Q: What does r2SCAN give for the Ba4GeO3 (110) surface (Cmcm, no. 63)?
A: The E_ad (intact NH3, r2SCAN) is -0.66 eV.

Task: estimate the r2SCAN+rVV10 result for SrIn2P2 (P63/mmc, no. 194).
Answer: min ω_opt(Γ) 37 1/cm and highest zone-centre phonon wavenumber with the longitudinal-optical (LO) correction 320 1/cm

Task: estimate the GW (G₀W₀@r2SCAN) result for CaCoSc2SbI4 (R3m, no. 160) (start: r²SCAN).
Answer: calculated bandgap energy 1.26 eV

Experimentally, Si2ON2 (Cmc21) has a density of 2.81 g/cm³ (orthorhombic, theoretical density).
Q: What does r2SCAN give for sinoite (Si2ON2)?
A: The D_calc is 2.80 g/cm^3, the energy above the convex hull of competing phases is -26 meV per atom and the cohesive energy of the solid is 6.18 eV atom⁻¹.

Q: What does r2SCAN+rVV10 give for the (100) surface of SrSiN2 (P21/c)?
A: The E_vac − E_VBM (semilocal DFT) is 2.21 eV and the CBM depth below vacuum (semi-local functional) is -1.12 eV.

Task: estimate the HSE06 result for Ga4Al2O9 (C2/m, no. 12).
Answer: formation enthalpy -2.33 eV atom⁻¹

Q: What does r2SCAN give for Lu2Co2O7 (Fd-3m)?
A: The net magnetization is 0.00 μB/atom.

Task: estimate the r2SCAN+rVV10 result for Rh7Ga2As3 (R-3m, no. 166).
Answer: D_calc 10.19 g/cm^3, energy above the convex hull of competing phases 101 meV per atom, cohesive energy of the solid 5.16 eV atom⁻¹ and N(E_F) 0.35 per eV per atom